| Compound | Symmetry | Case | Functional | Remark | Result |
|---|---|---|---|---|---|
| Cr1 Hf1 Pt6 | P4/mmm | - | LDA | - | average DOS within approximately ±0.2 eV of the Fermi level 0.997 states/eV per atom; spin polarisation in the vicinity of the Fermi level 56.09 %; max. atomic spin moment m_s 3.000 μ_B |
| Ag2 P2 S7 | C2/m | - | WC | doubtful: it includes the strain energy of another functional's geometry | E_form 0.09 eV/atom |
| Ba1 Pt2 Sb2 | I4/mmm | - | MACE-MPA-0 (machine-learned potential) | - | E_form -0.74 eV/atom |
| InGa3Sb2As2 | P3m1 | +3.6% uniaxial strain along [1-100] | PBEsol | - | volume per atom 27.5 Å^3/atom |
| Ca2 Mg1 Mo1 O6 | P-1 | at the lattice parameters of Sr2MgMoO6 | PBEsol | - | ⟨d_NN⟩ 2.030 Å; ⟨d⟩ from the Ca site to its 12 NNs 2.805 Å |
| Ag2 Gd1 In1 | Fm-3m | +6.75% shear deformation between [110] and [001] | r2SCAN | - | average DOS within approximately ±0.2 eV of the Fermi level 0.346 states/eV per atom; Fermi velocity averaged over the Fermi surface 7.016 10⁵ m/s; spin polarisation in the vicinity of the Fermi level -17.01 %; max. atomic spin moment m_s 7.138 μ_B; energy relative to the unstrained structure 12.74 meV/atom; shear stress 2.820 GPa |
| Hf4 Se7 Te1 | P3m1 | at the lattice parameters of Pt4Se7Te | HSE06+D3(BJ) | - | average DOS within approximately ±0.4 eV of the Fermi level 0.135 states/eV per atom |
| SiSe2 | P-3m1 | +0.75% biaxial strain in the (0001) plane | HSE06+D3 | - | calculated lowest direct band-gap energy E_dir 1.901 eV; harmonic average of the effective mass of holes over crystal directions 0.357 m0; energy relative to the unstrained structure 1.598 meV/atom; direction-averaged in-plane stress σ_ip (positive for tension) 1.498 GPa |